Calculated properties

Compound  Case  Theory  Remark  Result
BF3 adsorbed on Si0.5Ge0.5(100)-(2×1), with one Cl on each dimer atom  coverage 0.82 per nm², intact  r²SCAN+rVV10 in VASP  not checked against measurements; one random arrangement of the alloy  electronic adsorption energy ΔE_ads, exothermic negative -0.21 eV
reactant complex of the gas-phase reaction HfCpCl3 + Si(OH)(OSiH3)3 → Hf(OSi(OSiH3)3)Cl3 + CpH  singlet; second reactant: a molecular model of a lone silanol; surface modeled: silica  PBE0-D3(BJ)//ωB97X-D3(BJ)  not checked against measurements  enthalpy change from the free reactants at 298 K -58.3 kJ/mol
aqueous reaction Si(NH2)F2-NHSiH3 + HF + H3O⁺ (Si–N cleavage, silicon nitride cluster model)  microsolvated by 3 additional H2O, c(preassociated etchant) = 1 mol/L, associative path  ωB97M-V/SMD//B3LYP-D4  this method missed its lab check  ΔE_elec of the adduct intermediate Int3 vs. separated reactants -129.9 kJ/mol; electronic energy of the fourth transition state relative to the separated reactants (Si-F forms and 2 H transfers) -111.9 kJ/mol; ΔE(INT4, adduct) vs. separated reactants -184.8 kJ/mol; electronic energy change from the separated reactants to the fifth transition state (silicon–nitrogen bond cleavage) -134.0 kJ/mol; E_el(product complex) − E_el(separated reactants) -188.9 kJ/mol
the gas-phase dissociative ionization e⁻ + SnMe3(tBu) → SnMe2(tBu) + CH3⁺ + 2 e⁻  -  B2GP-PLYP-D3(BJ)//ωB97X-D3(BJ)  not checked against measurements  reaction threshold energy from thermochemistry at 0 K 12.68 eV
zincblende gallium(III) arsenide  gallium-site silicon, charge +1, Td symmetry, local vibrational mode: the only one, 3-fold degenerate  HSE06 at r²SCAN's lattice  -  harmonic frequency calculated in the 64-atom host supercell with one k-point 390 1/cm
free pair of neutral niobium and mercury atoms  lowest-energy state found, separate α and β spatial orbitals  scalar-relativistic r²SCAN  -  twice the total spin projection (2S_z) at 2.6 Å 5; twice the total spin projection (2S_z) at 2.8 Å 5
F on O's site in amorphous In-Ga-Zn oxide (In:Ga:Zn = 5:1:6)  at an O site originally bonded to Zn at 1.91 Å, Zn at 1.93 Å, Zn at 1.94 Å, Zn at 1.98 Å, Fermi level at the conduction band minimum, against ½F2 and ½O2  HISS  a learned potential made the glass; not checked against measurements; one site in one model  formation energy in charge state +1 -0.60 eV; formation energy in charge state -1 -0.06 eV
the gas-phase dissociative electron attachment e⁻ + nPrNH2 → NH2CH2CH2 + CH3⁻  parent molecule: propylamine  r²SCAN-D4//ωB97X-D3(BJ)  not checked against measurements  reaction threshold energy from thermochemistry at 0 K 3.54 eV